{"formula": "Hg2SSe", "sg": "P63mc, #186", "xc": "Stillinger-Weber (force field)", "remark": "without LO-TO splitting", "highest Γ-point phonon frequency [cm⁻¹]": 339}
{"formula": "gray As", "sg": "R-3m", "case": "sheet, 4 layers", "xc": "r²SCAN+D3(BJ)", "cleavage energy Ecl [J m-2]": 0.54}
{"formula": "ZnSiN2", "sg": "R3m, #160", "xc": "HSE03", "calculated direct band gap [eV]": 1.710}
{"formula": "W4SeTe7", "sg": "P3m1, #156", "case": "point defect Fe_W (site 2 of 4), 1 out of 12", "xc": "rev-vdW-DF2", "ΔE_sub [eV]": 1.40}
{"formula": "GeO2", "sg": "I41/amd, #141", "expt.": "GeO2 (rutile, P42/mnm): band gap = 4.6 eV", "xc": "RPBE", "calculated E_gap [eV]": 2.46}
{"formula": "Ga2SeS", "sg": "P-6m2, #187", "case": "point defect Ge_Ga (next to 1 Ga and 3 S), 1 out of 16", "xc": "PBE+D3(BJ)", "calculated ε(lowest unoccupied) − ε(highest occupied) [eV]": 0.000}
{"formula": "D03-ordered AlFe3", "case": "point defect Sn_Al, 1 out of 8", "xc": "PBEsol", "electronic density of states near the Fermi level (within about 0.4 eV) [states/eV per atom]": 0.952, "DOS spin polarization near EF [%]": -26.78, "total spin magnetic moment of the cell [μ_B]": 46.12, "maximum site-projected spin moment [μ_B]": 2.382}
{"formula": "TiPBr", "sg": "Pmmn, #59", "xc": "LDA (VWN)", "electronic density of states near the Fermi level (within about 0.2 eV) [states/eV per atom]": 0.233}
{"formula": "rock-salt ZrN", "sg": "Fm-3m, #225", "case": "(110)-oriented surface, 9.6 Å thin film", "expt.": "ZrN (Fm-3m): work function = 3.9 eV", "xc": "WC", "work function [eV]": 2.65}
{"formula": "Ge7Si", "sg": "R3", "case": "neutral Si vacancy, 32-atom cell, Ge-rich", "xc": "PBE", "remark": "doubtful: it includes the strain energy of another functional's geometry", "formation energy [eV]": 1.62}
{"formula": "ScMgB4", "sg": "Pmmm, #47", "case": "point defect Li_Mg, 1 out of 4", "xc": "PBEsol", "ΔE_sub [eV]": 0.38}
{"formula": "Rh3Si2", "sg": "P-3m1, #164", "case": "point defect Fe_Rh (12-fold site), 1 out of 18", "xc": "PET-OMat-S (machine-learned potential)", "ΔE_sub [eV]": 1.23}
{"formula": "ReMo2", "sg": "Fmmm, #69", "xc": "vdW-DF-cx", "bulk elastic modulus [GPa]": 315}
{"formula": "Mn2CoNiP2", "sg": "P21/m", "xc": "revPBE", "calculated E_gap [eV]": 0.00}
{"formula": "CoNiGeSi", "sg": "P21", "case": "(100) surface, 13.7 Å film", "xc": "SevenNet-l3i5 (machine-learned potential)", "specific surface energy [J m-2]": 1.03}
{"formula": "IrPtSi2", "sg": "Pmn21", "case": "(100) surface, 5.3 Å film", "xc": "vdW-DF-cx", "work function [eV]": 5.00}